Calculated properties

low-density amorphous InGaZnO4 (5.24 g/cm³), Ga atom (bonded to 5 O; to 4 O without the defect; 2.56 Å from the defect) at an O vacancy (charge 0; the missing O was bonded to 2 Ga and 1 Zn; nearest metals Zn at 1.5 Å, Ga at 1.5 Å, Ga at 2.6 Å, In at 3.3 Å and In at 3.8 Å)
functional: HSE06 on r2SCAN geometries
remark: such values missed their lab check; a learned potential made the glass; includes a lasting rearrangement of the glass
quadrupole coupling C_Q of ⁷¹Ga: 19.1 MHz

amorphous In-Ga-Zn-O (In:Ga:Zn = 1:3:2), Ga atom (bonded to 4 O; 3.73 Å from the defect) at interstitial H (charge -1; as H on metal; nearest metals Zn at 1.7 Å, Zn at 2.1 Å, Ga at 2.5 Å, In at 3.2 Å and Zn at 3.4 Å)
functional: HSE06 on r2SCAN geometries
remark: such values missed their lab check; a learned potential made the glass; usually not the lowest form at this charge
quadrupole coupling C_Q of ⁷¹Ga: 20.8 MHz

a-Ga-Zn-O (cation ratio Ga:Zn = 5:1), Ga atom (bonded to 5 O; 3.99 Å from the defect) at an O vacancy holding one H (charge +1; as H on metal; the missing O was bonded to 3 Ga; nearest metals Ga at 1.8 Å, Ga at 2.0 Å, Ga at 2.0 Å, Zn at 3.2 Å and Ga at 3.4 Å)
functional: r²SCAN
remark: such values missed their lab check; a learned potential made the glass; includes a lasting rearrangement of the glass
quadrupole coupling C_Q of ⁷¹Ga: 19.6 MHz
field-gradient asymmetry η: 0.22

amorphous In-Ga-Zn-O (In:Ga:Zn = 4:2:3), Ga atom (bonded to 4 O at 1.81 to 1.92 Å), pristine, quenched model 5
functional: LAK on r2SCAN geometries
remark: such values missed their lab check; a learned potential made the glass
quadrupole coupling C_Q of ⁷¹Ga: -19.6 MHz